Simulation summary

Formula & Space group & System & Theory & Remark & Result \\
\hline
the gas-phase reaction Ga(CH2Ph)Cl2 → GaCl2 + CH2Ph & - & - & a collision-limit estimate on ωB97M-V//PBE0-D3(BJ) & not checked against measurements & log10 of an upper bound on the high-pressure rate constant in s⁻¹ (200 °C) -9.3; log10 of an upper bound on the high-pressure rate constant in s⁻¹ (300 °C) -4.2; log10 of an upper bound on the high-pressure rate constant in s⁻¹ (400 °C) -0.7 \\
Si$_3$H$_8$ on Si-terminated MnP-type RhSi(011), axes b < a < c & - & - & rev-vdW-DF2 & this method missed its lab check; some starts fell apart, so it may be short-lived & adsorption energy (negative if bound) -1.11 eV; formation energy (against SiH4(g) and H2(g)) -0.95 eV \\
quartz (SiO$_2$) & #154 & B-on-Si substitution ($\mathrm{B_{Si}}$), total magnetic moment 2 μB for q = +1 and 1 μB for q = 0, metastable configuration at q = +1 & HISS & the same atoms are lower as another defect; the carrier changes its orbital on the way; a real capture probably passes through an excited state; from an extrapolated curve; such barriers missed their lab check, and real ones can be far lower & classical capture barrier from the configuration-coordinate curves (hole capture at charge 0) 0.25 eV; Marcus capture barrier (hole capture at charge 0) 0.24 eV \\
monoclinic (P21/c) Hf0.5Zr0.5O2 with N on 3.12% of the anion sites and compensating vacancies on 1.56% of the O sites & - & stress-free, one quasi-random Hf16Zr16O61N2 cell & r²SCAN+rVV10 & - & monoclinic angle 99.4 degrees; volume per cation site 34.78 Å³ \\
reaction Co(iPr-amd)2* + H* → Co(iPr-amd)* + HiPr-amd* on Al/Co-terminated CoAl(110) & - & HiPr-amd: N,N'-diisopropylacetamidine, iPr-amd: N,N'-diisopropylacetamidinate & RPBE//rev-vdW-DF2 & the program warned about an electronic state & activation barrier from the separately adsorbed reactants 2.61 eV \\
bare monoclinic ZrO$_2$(-111) substrate & - & ordered monolayer of the phosphonic acid C4H11O3P (R-PO(OH)2 → RPO3H* + H*, R = butyl, H* on a surface anion), 1-molecule cell, 2.25 molecules/nm² & rev-vdW-DF2 & this kind of calculation missed its lab check; such tilts were far too large; protons moved, so the layer isn't quite the equation's product & tilt of the tails from the surface normal 94 degrees \\
Mo(110) (clean surface) & - & reaction Mo(cht)(CO)3 → Mo(cht)(CO)2* + CO* (Mo(cht)(CO)3 = tricarbonyl(cycloheptatriene)molybdenum) at a full inhibitor layer of acetylacetone (enol) (bound by Hacac → C5H7O2* + ½ H2; 3.3 per nm²), cell footprint 1.54 nm², gas pressure set to 10 Pa & transition-state theory on optB88-vdW//r²SCAN+rVV10 & not checked against measurements; from a constrained structure, not a true saddle; with estimated vibrations & log10 of the rate constant of the reaction from the adsorbed state in s⁻¹ (250 °C) -25.7 \\
gas-phase reaction Si(CH3)2(N(CH3)2)2 + SiH(OSiH3)3 → SiH(CH3)2(N(CH3)2) + Si(OSiH3)3(N(CH3)2) & - & second reactant: a molecular model of a hydride; surface modeled: silica & transition-state theory with Eckart tunneling on PW6B95-D3(BJ)//ωB97X-D3(BJ) & not checked against measurements & log10 of the rate constant in cm³ molecule⁻¹ s⁻¹ (100 °C, high-pressure limit) -30.9; log10 of the rate constant in cm³ molecule⁻¹ s⁻¹ (200 °C, high-pressure limit) -28.0; log10 of the rate constant in cm³ molecule⁻¹ s⁻¹ (300 °C, high-pressure limit) -26.1; log10 of the rate constant in cm³ molecule⁻¹ s⁻¹ (400 °C, high-pressure limit) -24.8 \\
orthorhombic NiSi & #62 & vacancy-assisted Au migration, Si sublattice, paired with V_Si, lattice parameters b < a < c & r2SCAN & this method missed its lab check & activation energy of diffusion at a fixed vacancy concentration 1.40 eV \\
CH$_2$NH* → CHNH* + H* on Cu(111) & - & - & harmonic transition-state theory on rev-vdW-DF2 & this method missed its lab check on barriers & log10 of the forward rate constant in s⁻¹ (200 °C) 1.6; log10 of the forward rate constant in s⁻¹ (300 °C) 3.4; log10 of the forward rate constant in s⁻¹ (400 °C) 4.7; log10 of the backward rate constant in s⁻¹ (300 °C, per site at unit coverages) 7.3; log10 of the reaction probability per collision from the gas (300 °C) -6.5 \\
bare Ru(0001) & - & ordered monolayer of the alcohol C18H38O (R-OH → RO* + ½ H2, R = octadecyl), 4.54 molecules per nm², 2 per cell & optB88-vdW on rev-vdW-DF2 geometries & not checked against measurements; noisy by about 0.05 eV & work function of the uncoated surface 5.32 eV \\
polar orthorhombic (Pca21) Hf0.5Zr0.5O2 with Mg on 3.12% of the cation sites and compensating vacancies on 1.56% of the O sites & - & (111) film at -2% biaxial strain, one quasi-random Zr16Hf15MgO63 cell, single domain, axis 1 the long one and 3 along the polarization as counted from fluorite & LDA & not checked against measurements & elastic constant C11 434 GPa; elastic constant C22 410 GPa; elastic constant C33 388 GPa; elastic constant C23 144 GPa; elastic constant C13 151 GPa; elastic constant C12 188 GPa \\